| formula | symmetry | case | functional | remark | result | experiment |
|---|---|---|---|---|---|---|
| SnCdAgIr | P2_1, no. 4 | +0.8% isotropic strain within the (100) plane | PET-OMAD-S (machine-learned potential) | - | volume 18.4 Å³/atom | - |
| NbTaC2 | P-6m2, no. 187 | -0.8% isotropic strain within the (0001) plane | SevenNet-l3i5 (machine-learned potential) | - | lowest optical phonon at the zone centre (negative if imaginary) 146.6 cm⁻¹ | - |
| In2CTe | R3m, no. 160 | -2% isotropic strain within the (0001) plane | PBEsol | - | strain normal to the (0001) plane 0.970 % | - |
| SnSiC2 | P3m1, no. 156 | - | r2SCAN | - | energy of formation 0.34 eV/atom | - |
| AlGaBN3 | P3m1, no. 156 | - | PBE | - | lattice constant a 2.993 Å; lattice constant c 14.67 Å; density 4.365 g/cm³; mean distance to the nearest neighbour 1.742 Å; shortest distance from B to its first shell of neighbours 1.515 Å; longest distance from B to its first shell of neighbours 1.517 Å | - |
| Zr3WRu2Si3 | Amm2 | +0.5% biaxial strain in the (100) plane | PBE | - | volume 16.4 Å³/atom | - |
| Ga2BAs3 | P3m1, no. 156 | +2% isotropic strain within the (0001) plane | MACE-MPA-0 (machine-learned potential) | - | volume 21.1 Å³/atom | - |
| HgCd2S3 | I-4m2, no. 119 | +2% isotropic strain within the (001) plane | r2SCAN | - | strain normal to the (001) plane -3.143 % | - |
| CdZnTe2 | P3m1 | +0.8% biaxial strain in the (0001) plane | bond-order (force field) | - | energy relative to the unstrained cell 1.208 meV/atom; mean in-plane stress, positive in tension 0.734 GPa | - |
| Ni3Si | Pm-3m | on the lattice of Ni3Ge | r2SCAN | - | mean Fermi velocity 1.708 10⁵ m/s; shear modulus (Hill average) 96.19 GPa; Young's modulus (Hill average) 244.2 GPa; elastic constant C11 273.7 GPa; elastic constant C12 127.8 GPa; elastic constant C44 115.7 GPa | unstrained Ni3Si (Pm-3m): Young's modulus 139.3 GPa |
| InGe2SbS5 | - | 2D sheet, in-plane strain: +2.4%, biaxial | r2SCAN | doubtful | hole mass (harmonic mean over directions) 0.814 m_e | - |
| Zn6Cd2SeS5Te2 | Cmm2, no. 35 | -1% isotropic strain within the (001) plane | PBE+D3 | - | mean electron mass 0.12 m_e | - |
| WTaN2 | Pmm2, no. 25 | -1.5% isotropic strain within the (100) plane | PET-OMat-S (machine-learned potential) | - | volume 10.5 Å³/atom | - |
| Co2Fe2Mn | Fmmm, no. 69 | -1% isotropic strain within the (001) plane | PBE | - | longest distance from Mn to its first shell of neighbours 2.449 Å; strain normal to the (001) plane 0.706 % | - |
| rhombohedral AlBiO3 | - | +2.4% uniaxial deformation along [0001] | vdW-DF2 | - | hole mass (harmonic mean over directions) 1.911 m_e | - |
| Ge2Y2Te5 | P-3m1, no. 164 | +1.5% isotropic strain within the (0001) plane | rev-vdW-DF2 | - | strain normal to the (0001) plane -1.002 % | - |
| InSc3YN5 | Cm, no. 8 | - | PET-OMAD-S (machine-learned potential) | - | bulk modulus 184 GPa | - |
| Sc3YAs4 | R-3m, no. 166 | - | PET-OMAD-S (machine-learned potential) | without LO-TO splitting | top optical phonon 278 cm-1 | - |
| Al2YLaO6 | R32, no. 155 | -1.6% uniaxial deformation along [0001] | PBE | - | lattice constant a 5.378 Å; lattice constant c 12.80 Å; density 5.872 g/cm³; mean distance to the nearest neighbour 2.000 Å; shortest distance from La to its first shell of neighbours 2.416 Å; longest distance from La to its first shell of neighbours 2.416 Å | - |
| Mn6Fe3GeSi2 | P-3m1, no. 164 | -1.5% isotropic strain within the (0001) plane | LAK | - | density of states within about 0.4 eV of the Fermi level 0.486 states/eV per atom; spin polarisation near the Fermi level 2.98 %; largest spin moment on one atom 2.878 μB | - |
| Zn7CdS8 | P3m1, no. 156 | shear strain of +5.4% between the [0001] and [1-100] directions | PBEsol | - | calculated band gap 1.40 eV | - |
| cubic double perovskite WMgBa2O6 | - | -4.5% uniaxial deformation along [001] | SCAN | - | calculated smallest direct gap 3.388 eV | - |
| Ru2BaSrO6 | Fm-3m, no. 225 | pressure: 4 GPa | PBE | - | lattice constant a 7.944 Å; density 6.931 g/cm³; mean distance to the nearest neighbour 2.151 Å; shortest distance from O to its first shell of neighbours 1.986 Å; longest distance from O to its first shell of neighbours 1.986 Å; change in volume -2.298 % | - |
| Fe2SSe | P4mm, no. 99 | - | LDA | - | energy of formation -0.51 eV/atom | - |